DFT results

La2Cu2Ag [Cmmm]
functional: r2SCAN
interband ε2 (3 eV): 8.4
interband ε2 (5 eV): 5.5

PdNiTe3 [No. 6]
functional: r2SCAN
interband ε2 (0.5 eV): 71
interband ε2 (0.75 eV): 71
interband ε2 (1 eV): 43
interband ε2 (1.25 eV): 40
interband ε2 (1.5 eV): 34
interband ε2 (2 eV): 19

Al2CuYb [No. 166]
functional: r2SCAN
interband ε2 (3 eV): 12
interband ε2 (5 eV): 6.4

HfNiRuAl [F-43m]
functional: r2SCAN
interband ε2 (0.5 eV): 33
interband ε2 (0.75 eV): 39
interband ε2 (1 eV): 20
interband ε2 (1.25 eV): 18
interband ε2 (1.5 eV): 18
interband ε2 (2 eV): 14

In2Hf4CP [No. 164]
functional: r2SCAN
interband ε2 (0.5 eV): 26
interband ε2 (0.75 eV): 29
interband ε2 (1 eV): 26
interband ε2 (1.25 eV): 26
interband ε2 (1.5 eV): 28
interband ε2 (2 eV): 19

Ni3Zn2Ge [Cmmm]
functional: r2SCAN
interband ε2 (3 eV): 6.8
interband ε2 (5 eV): 11

AuGaSi [C2/m]
functional: r2SCAN
interband ε2 (3 eV): 18
interband ε2 (5 eV): 6.3

Ni4GeSi3 [No. 6]
functional: r2SCAN
interband ε2 (0.5 eV): 18
interband ε2 (0.75 eV): 17
interband ε2 (1 eV): 13
interband ε2 (1.25 eV): 14
interband ε2 (1.5 eV): 17
interband ε2 (2 eV): 22